r2SCAN+rVV10//rev-vdW-DF2 predicts that CH3N(CH)CH2CN(CH3)CH3* dissociation to CH3N(CH)CH2CN(CH2)CH3* + H* at the (0001) surface of cobalt (remark: not checked against measurements; its magnetic state may differ from rev-vdW-DF2's) has a reaction energy for separately adsorbed reactants and products of -0.14 eV.
optB88-vdW//r2SCAN+rVV10 predicts that the reaction O-H* + MoO2Cl2 → O-MoO2Cl* + HCl at a full inhibitor layer of butanal (bound by butanal + H* → C4H9O*; 3.0 per nm²) on hydroxylated m-ZrO2(-111) surface (4.5 bridging OH/nm²) (simulation cell cross-section 1.33 nm²) (remark: not checked against measurements; other bonds change too) has an E(separated products) − E(separated reactants) of -0.80 eV.
HSE06-D3(BJ)//r2SCAN+rVV10 gives the reaction [C4H10O3P]* + Mo(cht)(CO)3 → [C4H10O3P]Mo(cht)(CO)2* + CO (Mo(cht)(CO)3 = tricarbonyl(cycloheptatriene)molybdenum) at a full inhibitor layer of butylphosphonic acid (bound by BuPO3H2 + OH* → PC4H10O3* + H2O; 3.4 per nm²), less one molecule per cell, on amorphous SiO2 surface with an OH density of 4.1 nm⁻² (simulation cell cross-section 1.45 nm²) (remark: not checked against measurements; one patch of a glass that a learned potential made; the separated products may be too high; the slab has a lower form) an E(separated products) − E(separated reactants) of 0.41 eV.
rev-vdW-DF2 gives splitting of chemisorbed HF into fluorine and hydrogen adatoms on Mo(110) pre-covered by fluorine at 10.7 atoms/nm² (cell cross-section 1.12 nm^2) (remark: not checked against measurements; an adsorbed state may be short-lived; the layer rearranges into a higher form than its reference, and a lower one may exist; the layer has a lower arrangement that the search missed) a reaction energy for separately adsorbed reactants and products of -1.17 eV.
r2SCAN+rVV10 gives the reaction [C4H12NSi]H* + HfCl4 → [C4H12NSi]HfCl3* + HCl at a full inhibitor layer of bis(dimethylamino)dimethylsilane (bound by SiMe2(NMe2)2 + 2 H* → SiC4H13N* + C2H7N; 2.0 per nm²) on OH-terminated a-WO3 (4.1 OH/nm²) as a model for tungsten native oxide (simulation cell cross-section 1.46 nm²) (remark: not checked against measurements; a product has no bond to the surface, and might desorb; one patch of a glass that a learned potential made; other bonds change too; the reference layer relaxed to a lower form) an E(separated products) − E(separated reactants) of 0.44 eV.
HSE06-D3(BJ)//r2SCAN+rVV10 predicts that the reaction H* + H* → H2(g) (recombinative desorption) at the two atoms of one dimer (Si-H and Si-H) on H-covered Si(001)-2×1, strained by −3.0% in its plane (2.22 nm² cell) (remark: not checked against measurements) has an energy change of reaction, final state = separated products of 2.19 eV, a reaction energy with products still adsorbed of 2.10 eV and a product desorption energy of 0.09 eV.
RPBE//r2SCAN+rVV10 gives the reaction SiHCl(g) → SiHCl* (addition to dangling bonds; one Si atom bonds to the bare site) at a bare Si atom at a step's edge on otherwise H-covered 4H-SiC(000-1) with bilayer steps (a neighbouring Si bears H, 2.62 nm² cell) (remark: not checked against measurements) an energy change on going from the separated reactants to the product of -1.55 eV.
optB88-vdW//rev-vdW-DF2 gives the reaction CH3NCH2* → CH2NCH2* + H* on Mo/Si-terminated tetragonal MoSi2(110) (remark: not checked against measurements) a reaction energy for separately adsorbed reactants and products of 0.51 eV.
r2SCAN+rVV10//rev-vdW-DF2 gives the reaction Al(Cp)* → Al* + (Cp)* on Al-terminated γ-TiAl(110) (remark: this method puts whole depositions too far uphill; the slab's lower magnetic state isn't used) a reaction energy for separately adsorbed reactants and products of 1.09 eV.
HSE06-D3(BJ)//r2SCAN+rVV10 predicts that the reaction Ge-H* + aniline → Ge-NHPh* + H2 on Si0.5Ge0.5(100), with OH on each dimer's Si and H on its Ge, on alternate sides of the row (simulation cell cross-section 1.22 nm²) (remark: not checked against measurements; one random arrangement of the alloy) has a reaction energy to the adsorbed products, relative to the separated reactants of -0.37 eV, an E(separated products) − E(separated reactants) of -0.26 eV and a by-product desorption energy of 0.11 eV.
optB88-vdW//rev-vdW-DF2 predicts that SiHN(C(CH3)(NCH3))(CH3)* → SiN(C(CH3)(NCH3))(CH3)* + H* on the Cu(111) surface (remark: not checked against measurements) has a reaction energy for separately adsorbed reactants and products of 0.08 eV.
rev-vdW-DF2//r2SCAN+rVV10 gives the etch step Cl2(g) → Cl (on 1 Si) + Cl (on 2 Ni) (Cl2 breaking its Cl-Cl bond) on (010)-oriented NiSi with a bare surface (Pnma axes, b shorter than a and c) (1.13 nm^2 surface supercell) (remark: not checked against measurements; the surface is metastable, as it has a lower form) an energy change from the separated reactants to the product of -4.07 eV.
optB88-vdW//rev-vdW-DF2 gives the reaction CCHCHCCHCO* → CHCCHCHC* + CO* on Ir(111) (remark: not checked against measurements) a reaction energy for separately adsorbed reactants and products of -1.05 eV.
r2SCAN+rVV10//rev-vdW-DF2 gives the reaction Al(acac)* → Al* + acac* on Ru(10-11) (acac: acetylacetonate) (remark: this method puts whole depositions too far uphill) a reaction energy for separately adsorbed reactants and products of 0.06 eV.
optB88-vdW//r2SCAN+rVV10 predicts that the reaction MoCl5 → MoCl4* + Cl* at a full inhibitor layer of aniline (bound by aniline → C6H6N* + ½ H2; 3.4 per nm²), less one molecule per cell, on bare WC(0001), ending in W (simulation cell cross-section 0.88 nm²) (remark: not checked against measurements) has a reaction energy to the adsorbed products, relative to the separated reactants of -3.33 eV.
rev-vdW-DF2//r2SCAN+rVV10 gives the reaction O-H* + RuCp2 → O-Ru(C5H5)* + CpH (RuCp2 = bis(cyclopentadienyl)ruthenium) on native oxide of Co metal (wurtzite CoO(0001) model, 5.7 bridging OH groups per nm²) (simulation cell cross-section 1.40 nm²) (remark: not checked against measurements; this method nearly closes the oxide's gap) a reaction energy to the adsorbed products, relative to the separated reactants of 0.36 eV, an E(separated products) − E(separated reactants) of 1.26 eV, a reaction energy from the separated reactants to the separated products, with the surface annealed of 1.14 eV and a by-product desorption energy of 0.90 eV.
RPBE//rev-vdW-DF2 gives CH3CH2C* dissociation to CH3CHC* + H* at the (111) surface of rhodium (remark: not checked against measurements) a reaction energy for separately adsorbed reactants and products of 0.30 eV.
rev-vdW-DF2//r2SCAN+rVV10 predicts that the reaction P (second layer) + Si (top layer) → P (top layer) + Si (second layer) (direct exchange between the top two layers; the two bonded atoms swap places directly, with no adatom or vacancy to help) on bare Si(001)-(2×1) surface, biaxial strain −3.0% (periodic surface cell, 2.22 nm²) (remark: not checked against measurements) has a Δ_rE of -0.57 eV and a ΔE to the best-site product found of -0.63 eV.
optB88-vdW//rev-vdW-DF2 predicts that the decomposition of adsorbed IrF to adsorbed atomic Ir and F on silicon-terminated IrSi(011) (b < a < c axis convention) (remark: this method puts whole depositions too far uphill) has a reaction energy for separately adsorbed reactants and products of -1.05 eV.
RPBE//r2SCAN+rVV10 gives the ligand transfer Cl* + H(Me2amd) → Me2amd* + HCl (Me2amd = N,N'-dimethylacetamidinate), which hands Me2amd to a top Cu atom (originally bonded to 4 Cl) on CuCl2 (001) surface (1.67 nm^2 surface supercell) (remark: not checked against measurements; a lower magnetic state may exist; a surface atom is also pulled from its site; its electronic state is in doubt) a reaction energy to the adsorbed products, referenced to the separated reactants, excluding desorption of 1.37 eV.
optB88-vdW//r2SCAN+rVV10 gives the reaction [C4H9S]* + MoCl5 → Cl* + [C4H9S]MoCl4 at a full inhibitor layer of butanethiol (bound by BuSH + OH* → C4H9S* + H2O; 3.3 per nm²) on amorphous HfO2 with 6.7 OH per nm² (1.19 nm² cell) (remark: not checked against measurements; one patch of a glass that a learned potential made; the separated products may be too high) an E(separated products) − E(separated reactants) of -0.60 eV.
r2SCAN+rVV10//rev-vdW-DF2 gives SiCl3* → SiCl2* + Cl* on the Si/Ti-terminated C54-TiSi2(131) surface (lattice parameters a < b < c) (remark: not checked against measurements) a reaction energy for separately adsorbed reactants and products of -1.36 eV.
rev-vdW-DF2 predicts that the dissociation of Al(N(CH3)2)Cl* into Al(N(CH3)2)* and Cl* on Al/Sc-terminated Al3Sc(111) (remark: this method puts whole depositions too far uphill) has a reaction energy for separately adsorbed reactants and products of 0.28 eV.
rev-vdW-DF2//r2SCAN+rVV10 gives the etch step *AlH + *H → AlH2(g) (the Al is an adatom, and takes H from the terrace) on Al(111) with 8.2 H per nm² on its terrace (1.10 nm² cell) (remark: not checked against measurements; the open-shell product is less sure) a reaction energy with the separated products as the final state of 1.56 eV, an E_des of the gaseous product of 1.90 eV and an E_des (from the most stable adsorbed form found) of 2.04 eV.
r2SCAN+rVV10//rev-vdW-DF2 gives the reaction Ir(CH3)(CO)3* + H* → Ir(CO)3* + CH4* on the Al/Ir-terminated IrAl(110) surface (remark: this method puts whole depositions too far uphill) a reaction energy for separately adsorbed reactants and products of 0.08 eV.
r2SCAN+rVV10//rev-vdW-DF2 predicts that the loss of F from Al(CH3CH(CH2)CH3)2F* to form Al(CH3CH(CH2)CH3)2* + F* on the CoAl(110) facet with a mixed aluminum–cobalt top layer (remark: this method puts whole depositions too far uphill; the slab's lower magnetic state isn't used) has a reaction energy for separately adsorbed reactants and products of 0.41 eV.
r2SCAN+rVV10//rev-vdW-DF2 gives *SiH2F2 → *SiH2F + *F on the Co/Si-terminated CoSi(100) facet (remark: not checked against measurements; the slab's lower magnetic state isn't used) a reaction energy for separately adsorbed reactants and products of 0.03 eV.
optB88-vdW//rev-vdW-DF2 predicts that the surface reaction Ti(N(CH3)2)(NH)(ads) + H(ads) → Ti(NH)(ads) + HN(CH3)2(ads) on N/Ti-terminated TiN(100) (remark: this method puts whole depositions too far uphill) has a reaction energy for separately adsorbed reactants and products of 1.03 eV.
optB88-vdW//rev-vdW-DF2 predicts that the reaction Al(CH3CH(CH3)O)(N(CH3)2)* → Al(N(CH3)2)* + CH3CH(CH3)O* on Al-terminated Al3Ti(110) (remark: this method puts whole depositions too far uphill) has a reaction energy for separately adsorbed reactants and products of 0.69 eV.
PBE0-D3(BJ) on r2SCAN+rVV10 geometries gives the reaction Si-O + CH3OH → Si-OCH3 + H-O of one molecule with one Si-O bond in organosilicate glass (SiCOH) with two methyl groups to three Si (modelled as Si27C18O45H54) (at one 1.63 Å bond picked for a low transition state and for a low product, with the attacked Si bonded to 4 O, and the leaving O to 2 Si at an angle of 126° to the bond) (remark: the same calculation in r2SCAN+rVV10 missed its lab check on reaction energies; the glass is a bond-switching model) a reaction energy ΔE referenced to the isolated molecule and the bare glass, negative if favorable of -0.51 eV.
rev-vdW-DF2 predicts that the reaction Cu(C2H4)* → Cu* + C2H4* on Al-terminated θ-CuAl2(001) (remark: this method puts whole depositions too far uphill; the surface itself rearranges) has a reaction energy for separately adsorbed reactants and products of -0.18 eV.
optB88-vdW//r2SCAN+rVV10 gives the reaction RuCp2 → C10H9Ru* + H* (by C-H scission, and then H2O leaves to the gas, taking the surface's OH with it; RuCp2 = bis(cyclopentadienyl)ruthenium) on model native oxide of Cu: Cu2O(100), bridging OH coverage 5.6 per nm² (simulation cell cross-section 1.43 nm²) (remark: not checked against measurements) an E(separated products) − E(separated reactants) of -0.30 eV.